Simulation summary

RPBE//r2SCAN+rVV10 run on Si(100)-(2×1):Cl with one Cl on each dimer atom, etch step (*Si)SiCl3 + HCl(g) → *SiH + SiCl4(g) (HCl breaking the last Si-Si back bond; once the site has reacted with 2 Cl2; Ge in place of one of the site's Si neighbours), 1.18 nm² cell (remark: r2SCAN+rVV10 missed its lab check on barriers; a barrierless path may exist; a higher saddle may lie on the way; a lower path may exist; includes the strain of a crowded layer; other bonds change too; the saddle covers only a later part of the step; the saddle covers only part of the step) finished: reverse barrier from the adsorbed products = 3.66 eV
HSE06 on r2SCAN geometries run on amorphous 1:3:6 indium-gallium-zinc oxide, Ga atom (neighbours O at 1.84, 1.87 and 1.91 Å; H at 1.57 Å; nearest metal Ga at 2.98 Å; 1.57 Å from the defect) at interstitial H (charge -1; as H on metal; nearest metals Ga at 1.6 Å, In at 2.4 Å, Zn at 2.9 Å, Ga at 2.9 Å and Ga at 3.0 Å) (remark: such values missed their lab check; a learned potential made the glass; usually not the lowest form at this charge) finished: ⁷¹Ga NMR quadrupolar coupling parameter C_Q = 20.0 MHz, asymmetry parameter of the nuclear quadrupole interaction = 0.72
LAK on r2SCAN geometries run on non-crystalline InGaZnO4, O atom (neighbours Ga at 1.89 Å (which has 4 O), Zn at 1.95 Å (4 O), In at 2.30 Å (6 O), In at 2.50 Å (5 O); 3.98 Å from the defect) at an O vacancy (charge +2; the missing O was bonded to 3 In and 1 Zn; nearest metals In at 2.1 Å, Zn at 2.2 Å, In at 2.4 Å, In at 2.9 Å and Ga at 3.0 Å) (remark: such values missed their lab check; a learned potential made the glass) finished: oxygen-17 quadrupolar coupling C_Q = 3.87 MHz, asymmetry parameter of the nuclear quadrupole interaction = 0.50
ωB97M-V//ωB97X-D3(BJ) run on the gas-phase dissociation GaF2I⁺ → GaFI⁺ + F (remark: not checked against measurements) finished: energy of dissociation at 0 K = 2.87 eV
r2SCAN+rVV10//rev-vdW-DF2 run on the reaction MoO2Cl2* + H* → MoO2Cl* + HCl* on Mo(110) precovered with 10.7 H per nm², 1.12 nm² cell (remark: the same calculation in rev-vdW-DF2 missed its lab check on clean surfaces' barriers; the layer rearranges into a higher form than its reference, and a lower one may exist; it may split as it lands; only an estimate, as no saddle converged) finished: activation energy relative to the separately adsorbed reactants = 2.39 eV
r2SCAN+rVV10//rev-vdW-DF2 run on CHCHCCCH adsorbed on Co/Si-terminated CoSi(100) (remark: the same calculation in rev-vdW-DF2 missed its lab check; the slab's lower magnetic state isn't used) finished: formation energy referenced to gas-phase CH4 and H2 = 6.79 eV
r2SCAN + Boltzmann transport with a constant mean free path run on orthorhombic trinickel boride (Pnma), r2SCAN structure, axes c < a < b (remark: not checked against measurements) finished: transverse orbital magnetoresistance ratio averaged over three axes for field times mean free path of 100 T nm = 2.0 %, transverse orbital magnetoresistance ratio averaged over three axes for field times mean free path of 1000 T nm = 41 %, ordinary (orbital) longitudinal magnetoresistance averaged over three axes at a field–mean-free-path product of 100 T nm = 1.1 %, ordinary (orbital) longitudinal magnetoresistance averaged over three axes at a field–mean-free-path product of 1000 T nm = 21 %
r2SCAN+rVV10 run on initially clean Cu(111) after adsorption of 1.5 Br atoms per nm², reaction HBr(g) → Br(surface) + 1/2 H2(g), 0.66 nm² cell (remark: this method missed its lab check) finished: avg. reaction energy, zero to current coverage = -1.65 eV
HSE06+rVV10 on r2SCAN+rVV10 geometries run on one Au atom on unsupported monolayer h-BN with a di-vacancy defect (remark: the same calculation in r2SCAN+rVV10 missed its lab check) finished: −ΔE_ads at the most stable site, relative to the free atom = 5.79 eV, energy of the transition state for crossing the sheet, with the free atom as zero = -5.69 eV, most favorable site energy, adatom on the perfect sheet as reference = -5.47 eV, ETS for penetration vs. adatom on the pristine sheet = -5.37 eV
HSE run on a Ge dangling bond (backed by three Si) near the interface of SiO2 on relaxed Si0.75Ge0.25(001), 0.6 Å into the Si0.75Ge0.25 from interface 2 (remark: one site in one model; this method failed its lab check on Si and SiC) finished: thermodynamic charge-state transition energy (0/-1) from the valence band top of Si0.75Ge0.25 = 0.70 eV
RPBE ΔSCF on r2SCAN+rVV10 geometries run on bare C54-TiSi2(001), surface Ti atom (bonded to 6 Si, and to N of the adsorbate; 0.1 Å below the adsorbate-free surface's top heavy atom) beside adsorbed atomic N, coverage 0.64 per nm² (remark: its lab check passed, but had no case like this; the thin slab distorts; the surface is metastable, as it has a lower form; its calibration, in a metal, may not carry over) finished: Ti 2p3/2 core-electron binding energy (CEBE) from EF on a scale anchored to one measured line = 453.89 eV
RPBE//rev-vdW-DF2 run on Nb4O5 (P42/nmc) (remark: not checked against measurements; open d shells are described poorly without a U) finished: Gibbs energy of formation, harmonic approximation, 200 °C, O2 pressure 1 bar, from solid Nb = -1.691 eV atom⁻¹, Gibbs energy of formation, harmonic approximation, 300 °C, O2 pressure 1 bar, from solid Nb = -1.635 eV atom⁻¹, Gibbs energy of formation, harmonic approximation, 400 °C, O2 pressure 1 bar, from solid Nb = -1.580 eV atom⁻¹
HSE06//r2SCAN+rVV10 run on AlN(10-10), with one OH on each top Al and one H on each top N, 0.93 nm² cell finished: VBM of the upper half of the slab vs. vacuum = -7.52 eV, lowest empty level of the top half of the slab, measured from vacuum = -1.68 eV
RPBE//rev-vdW-DF2 run on hexagonal palladium silicide(10-11) surface (P-62m), outer planes as cut: Pd/Pd/Si/PdSi at depths of 0.0/0.5/0.7/1.2 Å (remark: not checked against measurements) finished: vacuum work function = 4.4 eV [lab value: Pd2Si (P-62m): work function 5.1 eV]
ωB97M-V//ωB97X-D3(BJ) run on gaseous PdF4, name: palladium tetrafluoride finished: anion relaxation energy (E_relaxed − E_neutral geometry) = -0.48 eV
r2SCAN+rVV10 run on HBr adsorbed on bare Ni(111), coverage 1.20 per nm², reacted: split into Br (on Ni) and H (on Ni), 1 Br-H bond opened (remark: this method missed its lab check; other products may be lower) finished: adsorption energy of the reacted state relative to the gas-phase molecule (negative if exothermic) = -2.46 eV